Calculated properties

formula  space group  system  theory  remark  result
one I atom filling a single Al vacancy 2.1 Å beneath the Al/Ni-terminated (110) facet of NiAl  -  -  rev-vdW-DF2  this method missed its lab check on pure metals  substitution energy (I taken from gaseous HI minus ½ H2, Al returned to solid Al) 4.08 eV; segregation energy (from the like site 4.2 Å deep, negative if this site is favored) -0.30 eV
AgSbTe2  R-3m  r2SCAN structure  PBEsol + Boltzmann transport with a constant mean free path  not checked against measurements; without dispersion, so weakly bound layers or chains may lie too far apart; the lattice has imaginary phonons at 295 K in one or more functionals  transverse orbital magnetoresistance Δρ/ρ (averaged over three axes, with field times mean free path at 100 T nm) 2.9 %; transverse orbital magnetoresistance Δρ/ρ (averaged over three axes, with field times mean free path at 1000 T nm) 150 %; longitudinal orbital magnetoresistance Δρ/ρ (averaged over three axes, with field times mean free path at 100 T nm) 1.6 %; longitudinal orbital magnetoresistance Δρ/ρ (averaged over three axes, with field times mean free path at 1000 T nm) 44 %
unsupported 8-cation-layer HfO2 (112) slab cleaved from the tetragonal P42/nmc phase  -  indexed on a 3.6 × 3.6 × 5.2 Å cell, with 3 HF taken up on each face per 36 Å² cell  r2SCAN on r2SCAN+rVV10 geometries  not checked against measurements; it may have no barrier to the lower form; only metastable  surface energy (mean of both faces, relative to the crystal and free HF at 0 K) -1.07 J/m2; energy relative to the bulk monoclinic (P21/c) phase and free HF at 0 K -157.3 meV per cation; energy change from the bare film (per HF taken up, negative if favorable) -2.200 eV
Ni2B  I4/mcm, tetragonal  (100) top surface, current in that plane and perpendicular to [001], single crystal with fully diffuse surfaces  r2SCAN + a Boltzmann size-effect model  not checked against measurements; its bulk resistivity comes from a calculation that missed its lab check  square-wire resistivity at 295 K (5 nm wide) 21.0 μΩ cm; square-wire resistivity at 295 K (10 nm wide) 15.5 μΩ cm; square-wire resistivity at 295 K (20 nm wide) 12.6 μΩ cm